formula; symmetry; theory; mean atomic volume [A^3/atom]
MgScV2N; P4/mmm; MS-PBEl; 15